Simulation summary

* ZnCl2 on an otherwise clean Cu(111) surface, non-dissociative adsorption, θ = 1.14 nm⁻²: rev-vdW-DF2 (remark: the same calculation in r2SCAN+rVV10 missed its lab check; at best metastable, as a reacted form is lower in r2SCAN+rVV10) E_ads (negative for stable adsorption) -1.27 eV
* surface step CH3N(C)CH2C(CH2)O* + O* → CH3N(C)CH2C(CH)O* + OH* on the (111) face of nickel: rev-vdW-DF2 C-H bond length in the transition state (breaking bond) 1.46 Å, d(H–O) at the transition state for the incipient bond 1.26 Å, imaginary frequency of the transition state (magnitude, rigid slab) 1565 cm-1, Q_ads^TS (Bader, net) -1.55 e, ΔZPE‡ (forward) -0.15 eV
* regular Si-O bond near the interface of SiO2 on the polar faces of 4H-SiC, 0.1 Å into the amorphous SiO2 from interface 1, the Si face, (0001), of 4H-SiC against SiO2, total charge 0, reaction: Si-O + H2O → Si-OH + H-O: HISS + transition-state theory with a kT/h prefactor (remark: one path at one site in one model; the bonds that change differ from those named; not checked against measurements) log10 of the forward rate constant (s⁻¹) from the ZPE-corrected barrier at 125 °C -56.8, log10 of the forward rate constant (s⁻¹) from the ZPE-corrected barrier at 400 °C -28.1, log10(k_rev/s⁻¹) with zero-point energy correction at 125 °C 9.6, log10(k_rev/s⁻¹) with zero-point energy correction at 400 °C 11.2
* reaction Ni(CH2CHCH2)(Cp)* → Ni(CH2CHCH2)* + (Cp)* on Ni/Si-terminated NiSi(111): harmonic transition-state theory on r2SCAN+rVV10//rev-vdW-DF2 (remark: the same calculation in rev-vdW-DF2 missed its lab check on barriers; DFT didn't follow the whole path) log10 k_fwd (s⁻¹) at 200 °C 9.1, log10 k_fwd (s⁻¹) at 300 °C 9.8, log10 k_fwd (s⁻¹) at 400 °C 10.3, common logarithm of the rate constant of the back reaction in s⁻¹ per site, at 300 °C and unit coverages -12.0, log10 of the reaction probability per gas-surface collision at 300 °C 0.0
* amorphous In-Ga-Zn oxide (In:Ga:Zn = 2:2:1), O atom (bonded to 1 In and 2 Ga; 3.97 Å from the defect) at interstitial H (charge -1; as H on metal; nearest metals Zn at 1.7 Å, Ga at 1.7 Å, Ga at 3.1 Å, Ga at 3.4 Å and Zn at 3.5 Å): HSE06 on r2SCAN geometries (remark: such values missed their lab check; a learned potential made the glass; usually not the lowest form at this charge) ¹⁷O QCC (C_Q) 5.75 MHz
* the reaction TaCp(CO)4* → Ta(CO)4* + (Cp)* on Al-terminated Al3Ta(110): harmonic transition-state theory on RPBE//rev-vdW-DF2 common logarithm of the rate constant of the back reaction in s⁻¹ per site, at 300 °C and unit coverages -4.8, log10 of the reaction probability per gas-surface collision at 300 °C -19.7
* Be–Cl pair (neutral atoms, isolated), most stable electronic state found, plus sign indicates excess positive charge on the Cl side: scalar-relativistic r2SCAN net electric dipole at a pair distance of 0.3 Å 2.96 D, net electric dipole at a pair distance of 0.35 Å -2.77 D, net electric dipole at a pair distance of 0.4 Å -2.40 D, net electric dipole at a pair distance of 0.45 Å -2.09 D, net electric dipole at a pair distance of 0.5 Å -1.84 D, net electric dipole at a pair distance of 0.6 Å -1.54 D
* bare Pt(111), reaction Ru(C6H6)(chd) → C12H13Ru* + H* (by C-H scission; Ru(C6H6)(chd) = (benzene)(1,3-cyclohexadiene)ruthenium), 1.07 nm² cell: r2SCAN+rVV10 (remark: this method missed its lab check on barriers; its electronic state is in doubt; the saddle may be that of another motion) transition-state energy referenced to the reactants at infinite separation -1.31 eV
* alpha-quartz SiO2 in P3221, defect pair of a C-for-Si substitution and a Ga-for-Si substitution, charge -1, C1 symmetry, local vibrational mode: the 3rd highest of 5, in a phonon gap: HSE06 at r2SCAN's lattice (remark: its lab check passed, but had no case like this) ω_harm 978 cm-1
* Cd–Sn pair (neutral atoms, isolated), zero of energy at infinitely separated atoms, lowest electronic state obtained: scalar-relativistic r2SCAN (remark: not checked against measurements) two-body interaction energy at 1.4 Å separation 48.68 eV, two-body interaction energy at 1.5 Å separation 31.60 eV, two-body interaction energy at 1.6 Å separation 20.52 eV, two-body interaction energy at 1.8 Å separation 8.453 eV, two-body interaction energy at 2 Å separation 3.090 eV, two-body interaction energy at 2.2 Å separation 0.686 eV
* a-InGaZnO4 cooled at a rate of 270 × 10¹² K/s, Ga atom (neighbours O at 1.80, 1.81 and 1.84 Å; H at 1.70 Å; nearest metal Zn at 3.02 Å; 1.7 Å from the defect) at an O vacancy holding one H (charge -1; as H on metal; the missing O was bonded to 1 In, 1 Ga and 2 Zn; nearest metals Ga at 1.9 Å, Zn at 2.1 Å, In at 2.3 Å, Ga at 2.4 Å and Zn at 2.5 Å): HSE06 ΔSCF on r2SCAN geometries (remark: not checked against measurements; a learned potential made the glass; metals trap two of the electrons, and in HSE06 such forms are almost never as stable as charge +1; without the cell's charged background, about 0.2 eV higher per unit of positive charge) ΔBE(Ga 2p) relative to the Ga mean in the defect-free film -0.19 eV
* vacancy-compensated Ba-doped Pca2₁ ZrO2, Ba on 3.12% of cation sites and vacancies on 1.56% of O sites, (001) film with ε_xx = ε_yy = +2% in the film plane, one quasirandom Zr31BaO63 supercell, monodomain, index 1 for the long axis, index 3 for the polarization direction relative to fluorite: GGA-PBEsol (remark: not checked against measurements) second-order elastic constant C44 73 GPa, second-order elastic constant C55 59 GPa, second-order elastic constant C66 86 GPa